Computed values

a-Y2O3, reaction Y-O + H2 → Y-H + H-O of one molecule with one Y-O bond, initial state with the molecule next to one 2.29 Å bond chosen for a low-lying saddle point, target Y bound to 6 O, departing O bound to 3 Y at 104° and 151° from the bond
functional: r2SCAN+rVV10
remark: a learned potential made the glass
Y···O separation of the attacked centre and the leaving atom: 2.36 angstrom
distance from the molecule-derived attacking H to the attacked Y site: 2.55 angstrom
H(attacking)–H(transferred) distance: 0.79 angstrom
distance of the transferred hydrogen atom from the leaving oxygen atom: 1.74 angstrom

Cl atom transfer from adsorbed SiClCH3 to the Si-terminated Mo5Si3(110) surface, leaving SiCH3*
functional: r2SCAN+rVV10//rev-vdW-DF2
remark: the same calculation in rev-vdW-DF2 missed its lab check
intrinsic activation energy of the surface step, from the adsorbed reactant: 0.80 eV

aqueous etch step in which OH⁻ breaks the Si-N bond of SiF2-NH in silicon nitride modeled as the ring cluster SiF2NH(SiH2NH), 1 M etchant, 3 more waters treated explicitly, associative channel
functional: ωB97M-V/SMD//B3LYP-D4
remark: this method missed its lab check; the change with temperature is unreliable; ωB97M-V's Si-N barriers are far below those from measured etch rates
effective activation Gibbs energy at 80 °C (maximum rise above the lowest preceding minimum, reactants included): 47.0 kJ mol⁻¹
log10 of the pseudo-first-order Eyring rate constant per bond in s⁻¹ at 80 °C and 1 mol/L etchant: 5.9

nickel silicide NiSi2 (Fm-3m), interstitial gallium atom (Ga(i))
functional: r2SCAN
remark: not checked against measurements; it pushes an atom of Si off its site
dissolution energy of Ga, referenced to bulk Ga: 4.30 eV

surface reaction Si3H8* → SiH3SiHSiH3* + H* on silicon-terminated Mo3Si(110) precovered with 3.7 N(CH3)2/nm², A = 1.35 nm²
functional: optB88-vdW//rev-vdW-DF2
remark: the same calculation in rev-vdW-DF2 missed its lab check on clean surfaces' barriers; the layer rearranges into a higher form than its reference, and a lower one may exist; an adsorbate has partly split; the search may have missed a lower arrangement of the layer
intrinsic activation energy of the surface step, from the adsorbed reactant: 0.17 eV
Ea of the reverse step, with the products adsorbed apart as the reference: 0.59 eV

F-43m phase of ZnTe with Sb-for-Te substitution at 6.25% of the Te positions (doping level 1.1×10²¹ cm⁻³), regular array of uncharged dopant atoms, r2SCAN+rVV10-optimized cell of the undoped host, spin-orbit effects omitted
functional: r2SCAN
remark: not checked against measurements; the mass is rough, as the band is strongly mixed
band velocity at the Fermi surface normalized to the undoped band's (corrected for the dopant array's band folding): 1.03

short-circuited Rh(111)/Hf0.5Zr0.5O2(111)/Rh(111) capacitor with the film in the ferroelectric Pca2_1 phase, 6 cation planes thick, ordered alloy, fcc Rh strained to fit the film, abrupt single-domain model, polarization counted from cubic fluorite, with 1/2 O removed and 1/2 F added for each outermost cation at its top interface
functional: RPBE on r2SCAN+rVV10 geometries
remark: not checked against measurements
ΦBn(P↑) − ΦBn(P↓), averaged over both interfaces: 0.05 eV
energy difference between the two polarisation directions (upward minus downward): 0.11 J m-2

substitutional Si on the C site near the interface of nitrided SiO2 on 4H-SiC(11-20), on the 4H-SiC side, 6.8 Å from interface 2, site with 4 Si nearest neighbors
functional: HSE06
remark: one site in one model; this method missed its lab check
ε(+1/0) − E_VBM, 4H-SiC: 0.30 eV
+1/0 charge-transition level with respect to the 4H-SiC CBM, positive below it: 2.83 eV
thermodynamic transition level ε(+1/0) relative to the valence band maximum of amorphous SiO2: 2.90 eV
thermodynamic transition level (+1/0), energy below the conduction band minimum of amorphous SiO2: 4.58 eV

the reaction SiH3Cl* → SiH3* + Cl* on Si-terminated NbSi2(10-12) precovered with 13.7 Si per nm², 1.53 nm² cell
functional: harmonic transition-state theory on rev-vdW-DF2
remark: this method missed its lab check on clean surfaces' barriers; the layer has a lower arrangement that the search missed
decadic logarithm of the forward rate coefficient in s⁻¹ at 200 °C: 5.7
decadic logarithm of the forward rate coefficient in s⁻¹ at 300 °C: 6.8
decadic logarithm of the forward rate coefficient in s⁻¹ at 400 °C: 7.6
log10 γ at 300 °C, γ = reaction probability per gas-surface collision: -5.0

ordered AlSb0.5As0.5 (P-4m2), palladium dopant on an aluminum site (Pd(Al)), ordered structure, atoms exchanged with the bulk elements
functional: HSE06
remark: a hybrid suits this metal reservoir poorly; not checked against measurements
formation energy ΔEf with the Fermi level at the center of the bandgap: 1.56 eV
stable charge state q at midgap EF: 0.00 e
E_form at the VBM (q = +1): 1.30 eV
E_form at the VBM (q = 0): 1.56 eV
E_form at the VBM (q = -1): 2.29 eV
E_form at the VBM (q = -2): 3.59 eV

amorphous HfO2 film on amorphous Al2O3, O atom (bonded to 2 Hf at 1.93 to 1.96 Å with an angle of 151°; 4.8 Å from the defect's centre; 4.7 Å into the amorphous HfO2 from the interface) at an O vacancy (charge 0; 0.5 Å into the amorphous HfO2 from the interface) in a stack
functional: PBEsol ΔSCF on HSE06 geometries
remark: atoms' shifts narrowly missed their lab check; one small model of the interface
EB − ⟨EB⟩ for O 1s (average taken inside the amorphous HfO2 without the defect): -0.38 eV
initial-state contribution to the O 1s core-level shift relative to the mean line position inside defect-free amorphous HfO2: -0.38 eV
core-hole screening part of the oxygen 1s XPS peak shift from the mean position inside the defect-free amorphous HfO2 layer: 0.00 eV

non-crystalline InGaZnO4 formed by cooling at 3 kelvin per picosecond, O atom (bonded to 2 In and 2 Zn; 3.20 Å from the defect) at interstitial H (charge +1; as a hydroxyl; nearest metals Ga at 2.2 Å, Zn at 2.4 Å, Zn at 2.4 Å, Zn at 2.5 Å and In at 2.7 Å)
functional: r2SCAN
remark: not checked against measurements; a learned potential made the glass; without the cell's charged background, about 0.2 eV higher per unit of positive charge; with the core hole its sign may differ
O 1s XPS binding energy shift (initial-state approximation) referenced to the mean of all O sites in the defect-free film: -0.03 eV
initial-state oxygen 1s core-electron binding energy minus that of the same atom without the defect: 0.20 eV

(10-14) surface of MnCl2, reaction Mn* + 2 Cl* + iPrOH(g) → Mn vacancy + MnCl(OiPr)(g) + HCl(g) at a top Mn atom (originally bonded to 5 Cl), cell area 1.58 nm²
functional: ωB97M-V//r2SCAN+rVV10
remark: r2SCAN+rVV10 missed its lab check on which materials etch
overall reaction energy per atom removed: 3.96 eV

ordered Hf0.5Zr0.5O2 (Pc), scandium–yttrium complex (Sc(Hf)–Y(Hf)), chemically ordered alloy, most stable configuration at every charge state
functional: DD-r2SCAN
remark: the pair may not be bound; its two charges lie on unlike sites or axes; not checked against measurements
E(0/-2) - E_VBM: 1.24 eV
pressure derivative of the (0/-2) level position above the valence-band maximum: -11 meV/GPa
pressure coefficient of the energy separation from the (0/-2) level up to the CBM: 25 meV/GPa

α-cristobalite SiO2(101) surface with 4.9 Si-CH3 groups per nm², etch step (*O)3Si(CH3) + HF(g) + H2O(g) → (*O)3SiF + CH4(g) + H2O(g) (HF replacing CH3, with H2O as the proton's relay), in-plane cell area of 1.63 nm²
functional: HSE06-D3(BJ)//r2SCAN+rVV10 with a CCSD(T) cluster correction
remark: not checked against measurements
coadsorption energy E_coads of both reactant molecules (negative = bound): -0.76 eV
overall reaction energy (isolated reactants to isolated products): -1.61 eV
relative energy of the adsorbed product state (separated reactants = 0): -2.00 eV
product desorption energy (total for both gas molecules): 0.38 eV

AlH3(N(CH3)3) adsorbed on Ru(0001) precovered with 5.9 Cl per nm², 1.02 nm² cell
functional: r2SCAN+rVV10//rev-vdW-DF2
remark: the same calculation in rev-vdW-DF2 missed its lab check on clean surfaces; it may split as it lands
adsorption energy relative to that on the clean surface (positive = destabilized): 0.79 eV

zinc-blende AlAs, vacancy–hydrogen complex (V(Al)–H(i)), charge -2, C3v symmetry, local vibrational mode: the highest of 2, mainly a stretch of As-H
functional: r2SCAN
1D anharmonic fundamental frequency along this mode: 2055 cm^-1
anharmonic first-overtone frequency: 3989 cm^-1
ν_anh(0→1) with D replacing H: 1487 cm^-1
ν(H)/ν(D) (anharmonic): 1.382
(ν_anh − ν_harm)/ν_harm: -5.3 %

2H-WS2 (P63/mmc) with Se on 6.25% of the S sites (2.3×10²¹ cm⁻³), bulk layered crystal, periodic array of neutral dopants, at the undoped r2SCAN+rVV10 lattice, no spin-orbit coupling
functional: HSE06 on r2SCAN+rVV10 geometries
remark: this method missed its lab check
computed ΔEg on doping (host-like band edges): -0.033 eV

W(110)-(2×1)-O (θ = 1/2, 3-fold hollow sites), C atom (in C6H18N3Ti; bonded to 3 H and N; one of 6 alike) of the adsorbed product of the step Ti(NMe2)4 → Ti(NMe2)3* + NMe2*, at a coverage of 0.88/nm²
functional: PBEsol ΔSCF on r2SCAN+rVV10 geometries
remark: not checked against measurements; the product may have lower forms
core-level C 1s binding-energy shift (relative to C bonded to 3 H and N in gaseous Ti(NMe2)4, a mean over 8 such atoms, after adding the adsorbate-free surface's work function): -0.51 eV

Ta interstitial in a-NbN, seeded in the largest open-volume sites and relaxed, site-averaged
functional: RPBE on r2SCAN geometries
remark: not checked against measurements; a learned potential made the glass; the glass settled further at some sites
heat of solution relative to bulk Ta: 0.26 eV

N dangling bond (backed by two Si) with added H near the interface of SiO2 on Si3N4 (model 2), at a depth of 2.9 Å in amorphous Si3N4 from interface 2
functional: r2SCAN
remark: one site in one model; a lower structure may be missing; not checked against measurements
reaction energy for defect passivation using H2 molecules as source or sink of atoms, Fermi level at the middle of the amorphous Si3N4 band gap (exothermic negative): -1.48 eV

an extra Ni atom in organosilicate glass (SiCOH) with one methyl group to three Si, charge 0, mean over cells
functional: PBEsol on r2SCAN geometries
remark: not checked against measurements; the glass is a bond-switching model
overall barrier to travel 10 Å from the most stable position: 1.20 eV

a-In-Ga-O (cation ratio In:Ga = 1:5), O atom (bonded to 1 In and 2 Ga at 1.85 to 2.15 Å), defect-free, melt-quenched sample 7
functional: r2SCAN with semicore states
remark: such values missed their lab check; a learned potential made the glass
¹⁷O quadrupolar coupling constant C_Q: 4.32 MHz

reaction Al(Me-amd)(C2H5)* → Al(Me-amd)* + C2H5* on Al/Cu-terminated θ-CuAl2(101), Me-amd: N,N'-dimethylacetamidinate
functional: rev-vdW-DF2
remark: this method puts whole depositions too far uphill
ΔrE for separately adsorbed species: 0.16 eV